{"formula": "GaAs (space group F-43m) doped with Zn to 1.4×10²¹ cm⁻³ (6.25% substitution of Ga)", "case": "neutral dopants in a periodic supercell, undoped r2SCAN lattice parameters, without SOC", "xc": "DFT-r2SCAN", "remark": "the same calculation in HSE06 missed its lab check", "theoretical E_g(charged) − E_g(neutral) for the undoped host with as many holes in jellium [eV]": 0.012, "shift of the absorption edge to higher energy in the dopant-free host with the same number of holes in jellium [eV]": 0.650, "optical effective mass m*_opt of the dopant-free host with as many holes and a uniform neutralizing background [m₀]": 0.439, "unscreened free-carrier plasma energy of the dopant-free host under p-type jellium doping to the same carrier concentration [eV]": 2.08}
{"formula": "P-doped 2H-WS2 (P63/mmc) with 1.56% of S sites substituted (5.7×10²⁰ cm⁻³)", "case": "neutral dopants periodically arranged in the layered bulk, cell fixed to the undoped r2SCAN+rVV10 one, spin-orbit interaction omitted", "xc": "LAK on r2SCAN+rVV10 geometries", "remark": "the same calculation in HSE06 missed its lab check", "theoretical E_g(charged) − E_g(neutral) for the undoped host with as many holes in jellium [eV]": 0.003, "optical effective mass m*_opt of the dopant-free host with as many holes and a uniform neutralizing background [m₀]": 0.744, "unscreened free-carrier plasma energy of the dopant-free host under p-type jellium doping to the same carrier concentration [eV]": 1.03}
{"formula": "ZnO:Ga (P6₃mc) with [Ga] = 8.8×10²⁰ cm⁻³ (2.08% of Zn sites)", "case": "neutral dopants in a periodic supercell, undoped r2SCAN lattice parameters, without SOC", "xc": "HSE06 on r2SCAN geometries", "remark": "this method missed its lab check", "theoretical band gap change of the undoped host at the same electron concentration in a jellium background [eV]": -0.105, "optical band gap widening (undoped host, same electron concentration, jellium background) [eV]": 1.056, "optical mass of the pristine host at the same free-electron density with compensating jellium [m₀]": 0.411, "bare plasma energy of the jellium-doped host at the same electron density [eV]": 1.72}
{"formula": "zinc-blende SiC (3C, F-43m) with 3.7% Te substitution on the Si sublattice (1.8×10²¹ dopants/cm³)", "case": "regular array of uncharged dopant atoms, r2SCAN-optimized cell of the undoped host, site point group -43m, spin-orbit effects omitted", "xc": "LAK on r2SCAN geometries", "remark": "the same calculation in HSE06 missed its lab check; another form is close in energy, and other methods may prefer it", "theoretical band gap change of the undoped host at the same electron concentration in a jellium background [eV]": -0.122, "optical mass of the pristine host at the same free-electron density with compensating jellium [m₀]": 0.424, "bare plasma energy of the jellium-doped host at the same electron density [eV]": 3.41}
{"formula": "GaN (P63mc) with Be on 2.08% of the Ga sites (9.2×10²⁰ cm⁻³)", "case": "periodic array of neutral dopants, at the undoped r2SCAN lattice, no spin-orbit coupling", "xc": "LAK on r2SCAN geometries", "remark": "the same calculation in HSE06 missed its lab check", "theoretical E_g(charged) − E_g(neutral) for the undoped host with as many holes in jellium [eV]": 0.020, "shift of the absorption edge to higher energy in the dopant-free host with the same number of holes in jellium [eV]": 0.247, "optical effective mass m*_opt of the dopant-free host with as many holes and a uniform neutralizing background [m₀]": 1.47, "unscreened free-carrier plasma energy of the dopant-free host under p-type jellium doping to the same carrier concentration [eV]": 0.925}
{"formula": "heavily gallium-doped ZnO (P63mc, 6.25% of the zinc replaced, 2.6×10²¹ dopant atoms/cm³)", "case": "neutral dopants in a periodic supercell, undoped r2SCAN lattice parameters, without SOC", "xc": "DFT-r2SCAN", "remark": "the same calculation in HSE06 missed its lab check", "theoretical band gap change of the undoped host at the same electron concentration in a jellium background [eV]": -0.057, "optical band gap widening (undoped host, same electron concentration, jellium background) [eV]": 1.958, "optical mass of the pristine host at the same free-electron density with compensating jellium [m₀]": 0.583, "bare plasma energy of the jellium-doped host at the same electron density [eV]": 2.50}
{"formula": "InGaZnO4 (R3m) with Ge on 6.25% of the In sites (7.7×10²⁰ cm⁻³)", "case": "crystal with Ga and Zn in separate layers, periodic array of neutral dopants, at the undoped r2SCAN lattice, no spin-orbit coupling", "xc": "LAK on r2SCAN geometries", "remark": "the same calculation in HSE06 missed its lab check", "theoretical band gap change of the undoped host at the same electron concentration in a jellium background [eV]": 0.010, "optical band gap widening (undoped host, same electron concentration, jellium background) [eV]": 0.990, "optical mass of the pristine host at the same free-electron density with compensating jellium [m₀]": 0.393, "bare plasma energy of the jellium-doped host at the same electron density [eV]": 1.64}
{"formula": "Ga-site-doped GaAs (F-43m) with 6.9×10²⁰ Si atoms per cm³ (3.12% of that sublattice)", "case": "neutral dopants in a periodic supercell, undoped r2SCAN lattice parameters, without SOC", "xc": "LAK on r2SCAN geometries", "remark": "the same calculation in HSE06 missed its lab check", "theoretical band gap change of the undoped host at the same electron concentration in a jellium background [eV]": -0.007}
{"formula": "GaN:Se (P6₃mc) with [Se] = 6.1×10²⁰ cm⁻³ (1.39% of N sites)", "case": "neutral dopants in a periodic supercell, undoped r2SCAN lattice parameters, without SOC", "xc": "DFT-r2SCAN", "remark": "the same calculation in HSE06 missed its lab check", "theoretical band gap change of the undoped host at the same electron concentration in a jellium background [eV]": -0.012, "optical band gap widening (undoped host, same electron concentration, jellium background) [eV]": 1.079, "optical mass of the pristine host at the same free-electron density with compensating jellium [m₀]": 0.370, "bare plasma energy of the jellium-doped host at the same electron density [eV]": 1.51}
{"formula": "P-doped 2H-WS2 (P63/mmc) with 1% of S sites substituted (3.7×10²⁰ cm⁻³)", "case": "neutral dopants periodically arranged in the layered bulk, cell fixed to the undoped r2SCAN+rVV10 one, spin-orbit interaction omitted", "xc": "r2SCAN on r2SCAN+rVV10 geometries", "remark": "the same calculation in HSE06 missed its lab check", "theoretical E_g(charged) − E_g(neutral) for the undoped host with as many holes in jellium [eV]": 0.005, "optical effective mass m*_opt of the dopant-free host with as many holes and a uniform neutralizing background [m₀]": 0.713, "unscreened free-carrier plasma energy of the dopant-free host under p-type jellium doping to the same carrier concentration [eV]": 0.843}
{"formula": "Sb-doped Si3Ge (P-4m2, 3.12% of Ge sites substituted, 3.8×10²⁰ cm⁻³)", "case": "periodically doped ordered alloy, neutral impurities, r2SCAN cell parameters from before doping, excluding SOC", "xc": "LAK on r2SCAN geometries", "remark": "the same calculation in HSE06 missed its lab check", "theoretical band gap change of the undoped host at the same electron concentration in a jellium background [eV]": 0.003}
{"formula": "SiGe (space group F-43m) doped with Sb to 1.5×10²¹ cm⁻³ (6.25% substitution of Si)", "case": "periodically doped ordered alloy, neutral impurities, r2SCAN cell parameters from before doping, excluding SOC", "xc": "DFT-r2SCAN", "remark": "the same calculation in HSE06 missed its lab check", "theoretical band gap change of the undoped host at the same electron concentration in a jellium background [eV]": -0.017}
{"formula": "hexagonal WS2 (2H, P63/mmc) with 6.25% As occupancy of the S site (2.3×10²¹ As atoms/cm³)", "case": "neutral dopants periodically arranged in the layered bulk, cell fixed to the undoped r2SCAN+rVV10 one, spin-orbit interaction omitted", "xc": "LAK on r2SCAN+rVV10 geometries", "remark": "the same calculation in HSE06 missed its lab check", "theoretical E_g(charged) − E_g(neutral) for the undoped host with as many holes in jellium [eV]": 0.006, "optical effective mass m*_opt of the dopant-free host with as many holes and a uniform neutralizing background [m₀]": 0.857, "unscreened free-carrier plasma energy of the dopant-free host under p-type jellium doping to the same carrier concentration [eV]": 1.92}
{"formula": "GaN (P63mc) with Mg on 1.39% of the Ga sites (6.1×10²⁰ cm⁻³)", "case": "periodic array of neutral dopants, at the undoped r2SCAN lattice, no spin-orbit coupling", "xc": "TASK on r2SCAN geometries", "remark": "the same calculation in HSE06 missed its lab check", "theoretical E_g(charged) − E_g(neutral) for the undoped host with as many holes in jellium [eV]": 0.018, "shift of the absorption edge to higher energy in the dopant-free host with the same number of holes in jellium [eV]": 0.193, "optical effective mass m*_opt of the dopant-free host with as many holes and a uniform neutralizing background [m₀]": 1.43, "unscreened free-carrier plasma energy of the dopant-free host under p-type jellium doping to the same carrier concentration [eV]": 0.767}
{"formula": "7.6×10²⁰ cm⁻³ As-doped SiC (polytype 3C, F-43m, Si-site dopant fraction 1.56%)", "case": "neutral dopants in a periodic supercell, undoped r2SCAN lattice parameters, without SOC", "xc": "LAK on r2SCAN geometries", "remark": "the same calculation in HSE06 missed its lab check", "theoretical band gap change of the undoped host at the same electron concentration in a jellium background [eV]": -0.025, "optical mass of the pristine host at the same free-electron density with compensating jellium [m₀]": 0.350, "bare plasma energy of the jellium-doped host at the same electron density [eV]": 1.72}
{"formula": "InP (F-43m) with Cd on 1.56% of the In sites (3.1×10²⁰ cm⁻³)", "case": "periodic array of neutral dopants, at the undoped r2SCAN+rVV10 lattice, no spin-orbit coupling", "xc": "TASK on r2SCAN geometries", "remark": "the same calculation in HSE06 missed its lab check", "theoretical E_g(charged) − E_g(neutral) for the undoped host with as many holes in jellium [eV]": 0.007, "shift of the absorption edge to higher energy in the dopant-free host with the same number of holes in jellium [eV]": 0.220, "optical effective mass m*_opt of the dopant-free host with as many holes and a uniform neutralizing background [m₀]": 0.488, "unscreened free-carrier plasma energy of the dopant-free host under p-type jellium doping to the same carrier concentration [eV]": 0.931}
{"formula": "W-doped SnO2 (P42/mnm, 3.12% of Sn sites substituted, 8.6×10²⁰ cm⁻³)", "case": "neutral dopants in a periodic supercell, undoped r2SCAN lattice parameters, without SOC", "xc": "DFT-r2SCAN", "remark": "the same calculation in HSE06 missed its lab check", "theoretical band gap change of the undoped host at the same electron concentration in a jellium background [eV]": -0.005, "optical band gap widening (undoped host, same electron concentration, jellium background) [eV]": 1.276, "optical mass of the pristine host at the same free-electron density with compensating jellium [m₀]": 0.376, "bare plasma energy of the jellium-doped host at the same electron density [eV]": 1.78}
{"formula": "GaAs (F-43m) with Se on 3.12% of the As sites (6.9×10²⁰ cm⁻³)", "case": "periodic array of neutral dopants, at the undoped r2SCAN lattice, no spin-orbit coupling", "xc": "HSE06 on r2SCAN geometries", "remark": "this method missed its lab check", "theoretical band gap change of the undoped host at the same electron concentration in a jellium background [eV]": -0.016}
{"formula": "4.5×10²⁰ cm⁻³ Bi-doped SiC (polytype 3C, F-43m, C-site dopant fraction 0.926%)", "case": "neutral dopants in a periodic supercell, undoped r2SCAN lattice parameters, without SOC", "xc": "TASK on r2SCAN geometries", "remark": "the same calculation in HSE06 missed its lab check", "theoretical band gap change of the undoped host at the same electron concentration in a jellium background [eV]": -0.014, "optical mass of the pristine host at the same free-electron density with compensating jellium [m₀]": 0.308, "bare plasma energy of the jellium-doped host at the same electron density [eV]": 1.42}
{"formula": "B-doped Si3Ge (P-4m2, 2.08% of Ge sites substituted, 2.5×10²⁰ cm⁻³)", "case": "periodically doped ordered alloy, neutral impurities, r2SCAN cell parameters from before doping, excluding SOC", "xc": "DFT-r2SCAN", "remark": "the same calculation in HSE06 missed its lab check", "theoretical E_g(charged) − E_g(neutral) for the undoped host with as many holes in jellium [eV]": 0.005, "optical effective mass m*_opt of the dopant-free host with as many holes and a uniform neutralizing background [m₀]": 0.317, "unscreened free-carrier plasma energy of the dopant-free host under p-type jellium doping to the same carrier concentration [eV]": 1.04}
{"formula": "Si3Ge (P-4m2) with Te on 4.17% of the Si sites (1.5×10²¹ cm⁻³)", "case": "ordered alloy, periodic array of neutral dopants, site beside 2 Si and 2 Ge, at the undoped r2SCAN lattice, site symmetry mm2, no spin-orbit coupling", "xc": "DFT-r2SCAN", "remark": "the same calculation in HSE06 missed its lab check; another form is close in energy, and other methods may prefer it", "theoretical band gap change of the undoped host at the same electron concentration in a jellium background [eV]": -0.017}
{"formula": "InAs (space group F-43m) doped with Si to 1.1×10²¹ cm⁻³ (6.25% substitution of As)", "case": "periodic doping, neutral charge state, lattice vectors held at pristine r2SCAN+rVV10 values, SOC off", "xc": "DFT-r2SCAN", "remark": "the same calculation in HSE06 missed its lab check", "theoretical E_g(charged) − E_g(neutral) for the undoped host with as many holes in jellium [eV]": 0.021, "shift of the absorption edge to higher energy in the dopant-free host with the same number of holes in jellium [eV]": 0.573, "optical effective mass m*_opt of the dopant-free host with as many holes and a uniform neutralizing background [m₀]": 0.504, "unscreened free-carrier plasma energy of the dopant-free host under p-type jellium doping to the same carrier concentration [eV]": 1.74}
{"formula": "ZnO (P63mc) with Hf on 2.08% of the Zn sites (8.8×10²⁰ cm⁻³)", "case": "periodic array of neutral dopants, at the undoped r2SCAN lattice, no spin-orbit coupling", "xc": "HSE06 on r2SCAN geometries", "remark": "this method missed its lab check", "theoretical band gap change of the undoped host at the same electron concentration in a jellium background [eV]": -0.192, "optical band gap widening (undoped host, same electron concentration, jellium background) [eV]": 1.503, "optical mass of the pristine host at the same free-electron density with compensating jellium [m₀]": 0.479, "bare plasma energy of the jellium-doped host at the same electron density [eV]": 2.25}
{"formula": "2H-WS2 (P63/mmc) with As on 1.56% of the S sites (5.7×10²⁰ cm⁻³)", "case": "bulk layered crystal, periodic array of neutral dopants, at the undoped r2SCAN+rVV10 lattice, no spin-orbit coupling", "xc": "r2SCAN on r2SCAN+rVV10 geometries", "remark": "the same calculation in HSE06 missed its lab check", "theoretical E_g(charged) − E_g(neutral) for the undoped host with as many holes in jellium [eV]": 0.007, "optical effective mass m*_opt of the dopant-free host with as many holes and a uniform neutralizing background [m₀]": 0.767, "unscreened free-carrier plasma energy of the dopant-free host under p-type jellium doping to the same carrier concentration [eV]": 1.02}
{"formula": "3C-SiC (F-43m) with P on 3.12% of the Si sites (1.5×10²¹ cm⁻³)", "case": "periodic array of neutral dopants, at the undoped r2SCAN lattice, no spin-orbit coupling", "xc": "LAK on r2SCAN geometries", "remark": "the same calculation in HSE06 missed its lab check", "theoretical band gap change of the undoped host at the same electron concentration in a jellium background [eV]": -0.051, "optical mass of the pristine host at the same free-electron density with compensating jellium [m₀]": 0.377, "bare plasma energy of the jellium-doped host at the same electron density [eV]": 2.35}
{"formula": "heavily zinc-doped GaN (P63mc, 6.25% of the gallium replaced, 2.7×10²¹ dopant atoms/cm³)", "case": "neutral dopants in a periodic supercell, undoped r2SCAN lattice parameters, without SOC", "xc": "DFT-r2SCAN", "remark": "the same calculation in HSE06 missed its lab check", "theoretical E_g(charged) − E_g(neutral) for the undoped host with as many holes in jellium [eV]": 0.066, "shift of the absorption edge to higher energy in the dopant-free host with the same number of holes in jellium [eV]": 0.554, "optical effective mass m*_opt of the dopant-free host with as many holes and a uniform neutralizing background [m₀]": 1.45, "unscreened free-carrier plasma energy of the dopant-free host under p-type jellium doping to the same carrier concentration [eV]": 1.61}
{"formula": "Si-site-doped SiGe (F-43m) with 8.7×10²⁰ Bi atoms per cm³ (3.7% of that sublattice)", "case": "periodically doped ordered alloy, neutral impurities, r2SCAN cell parameters from before doping, excluding SOC", "xc": "HSE06 on r2SCAN geometries", "remark": "this method missed its lab check", "theoretical band gap change of the undoped host at the same electron concentration in a jellium background [eV]": -0.036, "optical mass of the pristine host at the same free-electron density with compensating jellium [m₀]": 0.361, "bare plasma energy of the jellium-doped host at the same electron density [eV]": 1.82}
{"formula": "P-site-doped InP (F-43m) with 6.1×10²⁰ C atoms per cm³ (3.12% of that sublattice)", "case": "periodic doping, neutral charge state, lattice vectors held at pristine r2SCAN+rVV10 values, SOC off", "xc": "HSE06 on r2SCAN geometries", "remark": "this method missed its lab check", "theoretical E_g(charged) − E_g(neutral) for the undoped host with as many holes in jellium [eV]": -0.007, "shift of the absorption edge to higher energy in the dopant-free host with the same number of holes in jellium [eV]": 0.332, "optical effective mass m*_opt of the dopant-free host with as many holes and a uniform neutralizing background [m₀]": 0.495, "unscreened free-carrier plasma energy of the dopant-free host under p-type jellium doping to the same carrier concentration [eV]": 1.31}
{"formula": "Si-site-doped SiGe (F-43m) with 7.3×10²⁰ P atoms per cm³ (3.12% of that sublattice)", "case": "periodically doped ordered alloy, neutral impurities, r2SCAN cell parameters from before doping, excluding SOC", "xc": "TASK on r2SCAN geometries", "remark": "the same calculation in HSE06 missed its lab check", "theoretical band gap change of the undoped host at the same electron concentration in a jellium background [eV]": -0.025, "optical mass of the pristine host at the same free-electron density with compensating jellium [m₀]": 0.352, "bare plasma energy of the jellium-doped host at the same electron density [eV]": 1.69}
{"formula": "heavily yttrium-doped ZnO (P63mc, 2.78% of the zinc replaced, 1.2×10²¹ dopant atoms/cm³)", "case": "neutral dopants in a periodic supercell, undoped r2SCAN lattice parameters, without SOC", "xc": "TASK on r2SCAN geometries", "remark": "the same calculation in HSE06 missed its lab check", "theoretical band gap change of the undoped host at the same electron concentration in a jellium background [eV]": -0.068, "optical band gap widening (undoped host, same electron concentration, jellium background) [eV]": 1.225, "optical mass of the pristine host at the same free-electron density with compensating jellium [m₀]": 0.458, "bare plasma energy of the jellium-doped host at the same electron density [eV]": 1.88}
{"formula": "P-doped Ge (Fd-3m, 2.0×10²⁰ cm⁻³, 0.463 at.% substitutional P)", "case": "periodic charge-neutral doping, pristine r2SCAN lattice constants, SOC not included, using the L-valley conduction band edge", "xc": "DFT-r2SCAN", "remark": "the same calculation in HSE06 missed its lab check; the band edge that is followed isn't the host's outermost in this method", "theoretical band gap change of the undoped host at the same electron concentration in a jellium background [eV]": -0.002}
{"formula": "zinc-blende SiC (3C, F-43m) with 3.7% Al substitution on the Si sublattice (1.8×10²¹ dopants/cm³)", "case": "neutral dopants in a periodic supercell, undoped r2SCAN lattice parameters, without SOC", "xc": "HSE06 on r2SCAN geometries", "remark": "this method missed its lab check", "theoretical E_g(charged) − E_g(neutral) for the undoped host with as many holes in jellium [eV]": -0.016, "optical effective mass m*_opt of the dopant-free host with as many holes and a uniform neutralizing background [m₀]": 0.676, "unscreened free-carrier plasma energy of the dopant-free host under p-type jellium doping to the same carrier concentration [eV]": 1.91}